Simulation summary

Task: estimate the harmonic transition-state theory on rev-vdW-DF2 result for the loss of one H atom from adsorbed CHNH to the Al/Ir-terminated IrAl(110) surface, leaving HCN* and H* (remark: this method missed its lab check on barriers).
Answer: log10 of the forward rate constant in s⁻¹ (200 °C) -0.5, log10 of the forward rate constant in s⁻¹ (300 °C) 2.0, log10 of the forward rate constant in s⁻¹ (400 °C) 3.7 and log10 of the backward rate constant in s⁻¹ (300 °C, per site at unit coverages) 2.1

Task: estimate the HSE06 result for the point defect Cr_Ti in anatase TiO2 (lowest formation energy configuration for each q) (remark: the supercell may bias an open shell's anisotropy; not checked against measurements).
Answer: lowest principal value of the elastic dipole (positive if it expands the crystal) (charge +1, Fermi level at the valence band top) -4.9 eV, middle principal value of the elastic dipole (positive if it expands the crystal) (charge +1, Fermi level at the valence band top) -0.6 eV and highest principal value of the elastic dipole (positive if it expands the crystal) (charge +1, Fermi level at the valence band top) 0.2 eV

Q: What does PBE0-D3(BJ)//ωB97X-D3(BJ) give for the Br-loss channel forming CoBr⁻ in DEA to gaseous CoBr2 (remark: not checked against measurements; a ground state's spin is unsure)?
A: The thermochemical threshold energy at 0 K is 2.17 eV.

Task: estimate the HSE06 result for F on O's site next to interstitial F in bixbyite In2O3 (Ia-3) (in its lowest form at each charge) (remark: the supercell may bias an open shell's anisotropy; it may have changed its form; not checked against measurements).
Answer: change in formation energy at -2% biaxial strain in the (001) plane in the most favourable orientation (charge +1, Fermi level at the valence band top) 140 meV

Task: estimate the HSE06 result for an adatom of S on free-standing monolayer TiS3 (remark: such values missed their lab check).
Answer: transition level above valence band (+1/0) 0.43 eV, transition level below conduction band (+1/0) 0.66 eV and transition level relative to the vacuum level (+1/0) -5.34 eV

Task: estimate the transition-state theory on PBE0-D3(BJ) with Lindemann falloff result for the gas-phase reaction cyclo[C(CH2CH3)(SiI3)CHCHCHCH] → cyclo[C(CHCH3)CHCHCHCH] + SiHI3 (remark: the same calculation in ωB97M-V missed its lab check on main-group rates).
Answer: log10 of the rate constant in s⁻¹ (300 °C, in 100 Pa of N2) -12.1

Task: estimate the r2SCAN result for Al-Ta co-doped Pbcn Hf0.5Zr0.5O2 (3.12 cat.% Al, 3.12 cat.% Ta) (stress-free, Hf15Zr15AlTaO64 SQS supercell, one configuration) (remark: not checked against measurements).
Answer: shortest edge of the pseudocubic cell 4.925 Å, middle edge of the pseudocubic cell 5.206 Å and longest edge of the pseudocubic cell 5.708 Å

Q: What does r2SCAN give for InAs (F-43m) with Cd on 6.25% of the In sites (1.1×10²¹ cm⁻³) (periodic array of neutral dopants, at the undoped r2SCAN+rVV10 lattice, no spin-orbit coupling) (remark: not checked against measurements)?
A: The number of free holes per dopant is 1.

Q: What does LAK on r²SCAN geometries give for a Zn atom (bonded to 5 O; 3.44 Å from the defect) at an O vacancy holding one H (charge -1; as H on metal; the missing O was bonded to 3 Ga; nearest metals Ga at 1.8 Å, Ga at 2.4 Å, Ga at 2.5 Å, Ga at 2.6 Å and Zn at 3.0 Å) in amorphous Ga-Zn oxide (Ga:Zn = 2:1) (remark: such values missed their lab check; a learned potential made the glass; metals trap two of the electrons, and in HSE06 such forms are almost never as stable as charge +1)?
A: The quadrupole coupling C_Q of ⁶⁷Zn is 28.2 MHz.

Q: What does HSE06 on r²SCAN+rVV10 geometries give for rock salt AlN with Sc on 50% of the cation sites (stress-free, one quasi-random Al24Sc24N48 cell) (remark: not checked against measurements)?
A: The highest filled level relative to the wurtzite phase's (aligned at the anions) is 0.76 eV and the lowest empty level relative to the wurtzite phase's (aligned at the anions) is -0.84 eV.

Q: What does PBE0-D3(BJ)//ωB97X-D3(BJ) give for the ligand redistribution Zn(C2H5)2(g) + AlI3(g) → Zn(C2H5)I(g) + Al(C2H5)I2(g) (remark: not checked against measurements)?
A: The reaction enthalpy at 298 K is -52.7 kJ/mol.

Task: estimate the ωB97M-V//ωB97X-D3(BJ) result for the gas-phase electron-impact dissociative ionization e + CFClBr2 → CFClBr⁺ + Br + 2e.
Answer: thermochemical threshold energy at 0 K 10.49 eV

Task: estimate the HSE06 + a hydrogenic model with r²SCAN's band mass result for P on Ge's site in zinc-blende GeSi (F-43m) (remark: not converged with the cell's size; this method missed its lab check).
Answer: transition level above valence band (+1/0) 1.07 eV and transition level below conduction band (+1/0) 0.02 eV

Task: estimate the LAK on r²SCAN geometries result for a Ga atom (bonded to 4 O; 2.63 Å from the defect) at an O vacancy (charge +2; the missing O was bonded to 1 In, 1 Ga and 2 Zn; nearest metals In at 2.4 Å, Zn at 2.4 Å, Ga at 2.6 Å, Zn at 3.0 Å and Zn at 3.2 Å) in a-InGaZnO4 (cooling rate 270 K/ps) (remark: such values missed their lab check; a learned potential made the glass).
Answer: quadrupole coupling C_Q of ⁷¹Ga -20.0 MHz

Q: What does HSE06//r²SCAN+rVV10 give for the removal of one surface atom as SnF4(g) on hydroxylated rutile SnO2(110), with 4.7 terminal OH and 4.7 bridging OH per nm², after replacing 9.3 OH per nm² by F (1.29 nm² slab cell) (remark: not checked against measurements; an upper bound; sensitive to the slab's thickness)?
A: The removal energy (at the easiest site found, with any ligands taken from the surface) is 6.03 eV.

Q: What does one-shot HSE06 on r²SCAN+rVV10 orbitals and geometries give for a T-phase (P42/nmc) ZrO2 (101) film with 2 layers of metal ions and vacuum on both sides (Miller indices referred to a 3.6 × 3.6 × 5.2 Å cell, clean surface) (remark: not checked against measurements; the k-mesh can miss a band edge)?
A: The electron affinity (from the bulk band edge, mean of both faces) is 2.54 eV.

Task: estimate the PBEsol ΔSCF on HSE06 geometries result for an O atom (bonded to 2 Si at 1.62 to 1.64 Å with an angle of 132°; 5.3 Å from the defect's centre; 1.6 Å into the amorphous SiO2 from the interface) at a regular Si-Si bond with added F (charge 0; spin moment 1 μB; 0.5 Å into the Si from the interface) in a stack of SiO2 on Si(001) (model 3) (remark: atoms' shifts narrowly missed their lab check; one small model of the interface; the mean of any spin-split line; the passivant doesn't stay bonded at the defect; the named bond stays whole, and another breaks).
Answer: core-level O 1s binding-energy shift (relative to the mean line inside the amorphous SiO2 without the defect) -0.87 eV

Q: What does r²SCAN+rVV10 give for one H2O molecule in a-SiOₓ (x = 1.75, Si40O70 model) (at rest in the lowest-energy site of one cell, centered 2.84 Å from the nearest atom of the pristine glass, shortest contact H–O 2.13 Å) (remark: the glass is a bond-switching model)?
A: The harmonic wavenumber of the guest with the glass held still (highest mode) is 3810 cm-1, the harmonic wavenumber of the guest with the glass held still (2nd highest mode) is 3710 cm-1, the harmonic wavenumber of the guest with the glass held still (3rd highest mode) is 1610 cm-1, the harmonic wavenumber of the guest with the glass held still (4th highest mode) is 480 cm-1, the harmonic wavenumber of the guest with the glass held still (5th highest mode) is 430 cm-1 and the harmonic wavenumber of the guest with the glass held still (6th highest mode) is 230 cm-1.

Task: estimate the harmonic transition-state theory on rev-vdW-DF2 result for SiBr2I2* → SiBrI2* + Br* on the Si-terminated (10-11) surface of hexagonal MoSi2 (remark: this method missed its lab check on barriers; the surface itself rearranges).
Answer: log10 of the forward rate constant in s⁻¹ (200 °C) 8.2, log10 of the forward rate constant in s⁻¹ (300 °C) 9.0, log10 of the forward rate constant in s⁻¹ (400 °C) 9.6, log10 of the backward rate constant in s⁻¹ (300 °C, per site at unit coverages) -2.7 and log10 of the reaction probability per collision from the gas (300 °C) -3.1

Q: What does RPBE ΔSCF on r²SCAN+rVV10 geometries give for a C atom (in CH3; bonded to 3 H, and to O of the surface) of reacted AlMeCl2 (split into AlCl2 (on Ir and O) and CH3 (on O)) on Ir(111)-(2×2) with 0.25 ML of O in fcc sites (adsorbed at an areal density of 0.98/nm²) (remark: its lab check passed, but had no case like this; other products may be lower)?
A: The core-level C 1s binding energy (from the Fermi level, calibrated to one measured line) is 285.33 eV.

Q: What does transition-state theory on PBEsol with r²SCAN+rVV10's prefactor give for a single Ru atom adsorbed on Mo(110) (remark: the same calculation in r2SCAN+rVV10 missed its lab check on barriers)?
A: The rate per path of hopping in the easiest direction (25 °C) is 0.46 s⁻¹, the rate per path of hopping in the easiest direction (100 °C) is 160 s⁻¹, the rate per path of hopping in the easiest direction (250 °C) is 120000 s⁻¹ and the rate per path of hopping in the easiest direction (400 °C) is 5e+06 s⁻¹.

Q: What does r2SCAN give for Si solute at the Σ13 (31-40)/[0001] symmetrical tilt grain boundary of hcp Ru (Ru-site substitution at the site of greatest compression, GB area per solute 0.83 nm²) (remark: this method missed its lab check)?
A: The segregation energy from a substitutional site in bulk Ru (negative if bound) is -0.92 eV.

Q: What does RPBE + defect scattering theory give for off-center substitutional Ta at the Co site in Co1 Si2 (Fm-3m) (remark: not checked against measurements)?
A: The residual resistivity in the dilute limit is 18.4 μΩ cm per at.%.

Task: estimate the ωB97M-V//ωB97X-D3(BJ) result for the gas-phase dissociative electron attachment e⁻ + GeOCl → GeO + Cl⁻ (remark: not checked against measurements).
Answer: thermochemical threshold energy at 0 K -2.20 eV